{"compound": "a-Ga-Zn-O (cation ratio Ga:Zn = 1:2)", "system": "O atom (of those within 4 Å) whose 1s level changes most at an O vacancy (charge +2)", "method": "HSE06 on r²SCAN geometries", "remark": "such values missed their lab check; a learned potential made the glass; most sites include a lasting rearrangement of the glass", "average absolute ¹⁷O quadrupole coupling constant C_Q for the 6 sites where O is bonded to 1 Ga and 2 Zn [MHz]": 5.16, "average absolute ¹⁷O quadrupole coupling constant C_Q for the 10 sites where O is bonded to 1 Ga and 3 Zn [MHz]": 3.22}
{"compound": "α-quartz SiO2", "system": "substitutional S impurity at the O site next to a substitutional Ga impurity at the Si site (SO–GaSi), charge 0, spin 1/2, about C1 symmetry, nucleus: Si with 3 O at 1.59 to 1.60 Å and 1 S at 2.12 Å, 2.12 Å from the atom with the most spin", "method": "HSE06 hybrid DFT", "site spin magnetisation (Voronoi-cell integration) [electrons]": 0.006, "site-projected net spin of s character (PAW sphere) [electrons]": -0.003, "p-projected spin magnetization within the atom's PAW sphere [electrons]": -0.005, "Nd↑ − Nd↓ in the atom's PAW sphere [electrons]": 0.001}
{"compound": "Nb_Ru in a-Ru37Ta37N26", "system": "mean over sites", "method": "r2SCAN meta-GGA", "remark": "a learned potential made the glass", "net atomic charge of Nb from Bader analysis [e]": 1.03, "volume assigned to niobium by Bader partitioning of the charge density [Å3]": 13.9, "Nb magmom [μ_B]": 0, "separation of the niobium atom from its closest neighbor [Å]": 2.30}
{"compound": "adsorbed Al(CH3)3 on Mo(110) with preadsorbed (CH3)3CN at 2.9 per nm²", "system": "1.75 nm² cell", "method": "RPBE//rev-vdW-DF2", "remark": "the same calculation in rev-vdW-DF2 missed its lab check on clean surfaces; an adsorbed state may be short-lived; the clean surface's cell may differ in width", "coverage-induced change in adsorption energy from the clean surface (positive if weaker) [eV]": 2.29}
{"compound": "Cu at the coincidence interface of Ir(111) with N-terminated WC-type TaN(0001)", "system": "one solute atom per 1.02 nm², matched at 16:13 surface cells, rotated by 13.9°, TaN strained by 2.7% and 2.7%", "method": "DFT (PBEsol)", "remark": "not checked against measurements; an idealized interface, with no sites tried inside the TaN", "ΔE_seg for the most stable segregation site, bulk Ir substitutional reference (negative = attractive) [eV]": -1.09}
{"compound": "3C-SiC", "system": "substitutional Cl impurity at the C site (ClC), net spin 1 μB at charge +2 and 0 μB at charge +1", "method": "HSE06 hybrid DFT", "remark": "such energies were too low in their lab check", "photon energy of vertical emission on electron capture at charge +2, if radiative [eV]": 0.34, "E_opt (vertical), electron photoionization to the conduction band from charge +1 [eV]": 0.59, "vertical emission energy for radiative capture of a hole by the defect in charge state +1 [eV]": 1.64, "vertical photoionization energy for hole emission from charge state +2 [eV]": 1.88}
{"compound": "Ge(100)-(2×1) with OH-Ge-Ge-H dimers, all oriented the same way along the row", "system": "reaction O-H* + Si2Cl6 → O-Si(SiCl3)Cl2* + HCl (first ligand exchange; SiCl3 = trichlorosilyl), 1.28 nm² cell", "method": "HSE06-D3(BJ)//r²SCAN+rVV10", "remark": "not checked against measurements", "adsorption energy prior to reaction, negative for binding [eV]": -0.89, "reaction energy ΔE, separated reactants → separated products [eV]": -0.79, "energy of the adsorbed products relative to the separated reactants, before desorption [eV]": -1.10, "energy cost of desorbing the gaseous product from the surface [eV]": 0.31}
{"compound": "tetragonal HfSiO4", "space_group": "I41/amd, no. 141", "system": "substitutional Co impurity at the Hf site (CoHf), charge -3, spin 1, about C2v symmetry, nucleus: Si with 4 O at 1.60 to 1.64 Å, 3.48 Å from the atom with the most spin, mean of 2 alike", "method": "HSE06 hybrid DFT", "remark": "the isotropic part lacks core polarization", "²⁹Si principal hyperfine coupling constant (smallest in magnitude) [MHz]": -1.05, "²⁹Si principal hyperfine coupling constant (intermediate in magnitude) [MHz]": -1.42, "²⁹Si A-tensor eigenvalue of greatest magnitude [MHz]": -2.41}
{"compound": "c-In2O3", "system": "In vacancy next to a substitutional Sn impurity at the In site (VIn–SnIn), on the In site with 6 O neighbours at a mean 2.18 Å and the In site with 6 O neighbours at a mean 2.19 Å, net spin 1 μB at charge +1 and 0 μB at charge 0", "method": "r2SCAN meta-GGA", "remark": "one charge is never the lowest (negative U); a lower electronic state was found; such energies were too low in their lab check", "E_opt (vertical), electron photoionization to the conduction band from charge 0 [eV]": 1.59}
{"compound": "a-In-Zn-O (cation ratio In:Zn = 2:1)", "system": "O atom (of a hydroxyl; neighbours In at 2.08 Å (which has 5 O), In at 2.10 Å (5 O); H at 0.997 Å; 1.0 Å from the defect) at interstitial H (charge +1; as a hydroxyl; nearest metals Zn at 2.5 Å, In at 2.6 Å, In at 2.7 Å, In at 3.1 Å and Zn at 3.1 Å)", "method": "HSE06 ΔSCF on r²SCAN geometries", "remark": "a learned potential made the glass; includes a lasting rearrangement of the glass; without the cell's charged background, about 0.2 eV higher per unit of positive charge", "ΔEB(O 1s) with respect to the pristine-film O average [eV]": 1.07}
{"compound": "Hf0.5Zr0.5O2 (orthorhombic, Pca21, polar) with 1.56% of the anions replaced by S", "system": "stress-free, one quasi-random Hf16Zr16O63S cell, uniform polarization reversal with oxygen crossing the cation planes, through Pbcm", "method": "r²SCAN+rVV10", "remark": "this method missed its lab check; real films switch at far lower fields", "forward intrinsic coercive field (maximum-slope estimate from the switching path) [MV/cm]": 14.3, "intrinsic Ec from the steepest slope of the path (backward) [MV/cm]": 14.1}
{"compound": "amorphous multicomponent oxide with In, Ga and Zn cations in a mole ratio of 1:3:6", "system": "O atom (bonded to 2 Ga and 1 Zn at 1.86 to 2.02 Å), defect-free, quenched sample 7", "method": "r²SCAN with semicore states", "remark": "such values missed their lab check; a learned potential made the glass", "¹⁷O quadrupolar coupling constant C_Q [MHz]": 5.75}
{"compound": "monoclinic HfO2", "space_group": "P21/c, no. 14", "system": "F interstitial defect next to a substitutional Ca impurity at the Hf site (F_i–Ca_Hf), net spin 0 μB at charge -1 and 1 μB at charge -2", "method": "r2SCAN meta-GGA", "remark": "the same atoms are lower as another defect; a lower electronic state was found; it has rearranged away from the named sites; one charge is never the lowest (negative U); the host also self-traps holes; such barriers missed their lab check, and real ones can be far lower", "classical hole capture barrier at charge -2 from the configuration coordinate diagram [eV]": 0.04}
{"compound": "perovskite BaZrO3 with 1 Sc for Zr and 1 Ta for Zr in 8 formula units", "system": "lowest arrangement found, stress-free, space group P2/m", "method": "DFT (PBEsol)", "remark": "not checked against measurements; its symmetry isn't settled; a negative frequency is imaginary", "lowest optical phonon frequency at q = 0 (40-atom cell, no non-analytic correction) [cm^-1]": -12, "highest optic-mode wavenumber at the Brillouin-zone centre (cell of 40 atoms, LO–TO splitting omitted) [cm^-1]": 800}
{"compound": "first-order saddle point on the gas-phase protolysis pathway from RuOF4 + H2O2 to RuO(OOH)F3 + HF", "system": "singlet path", "method": "ωB97X-D3(BJ)", "length of the breaking Ru–F bond [Å]": 2.10, "MBO(Ru–F) for the breaking bond": 0.49, "length of the breaking H–O bond [Å]": 1.16, "MBO(H–O) for the breaking bond": 0.54, "incipient Ru–O bond distance [Å]": 2.03, "MBO of the forming Ru–O bond": 0.73}
{"compound": "hexagonal BN", "system": "H interstitial defect next to a substitutional C impurity at the N site (H_i–C_N), at the measured lattice, charge -1, spin 1/2, about C3v symmetry, nucleus: B with 2 N at 1.45 Å and 1 C at 1.51 Å, 2.16 Å from the atom with the most spin, mean of 3 alike", "method": "HSE06 hybrid DFT", "remark": "this charge is never the stable one; in a test radical the isotropic part was over 25% off the all-electron value", "a_iso(¹¹B) [MHz]": 5.01, "b(¹¹B) (A∥ = a + 2b) [MHz]": 5.11}